DFT results

Compound, Symmetry, System, Method, Result
trigonal Na₂Ba₄O₅, #164, -, r2SCAN+rVV10, mean atomic volume 19.0 Å³/atom
Ni15OsIr2Zn2, R-3m, (10-14) surface, DFT (r2SCAN), surface energy 2.21 J/m2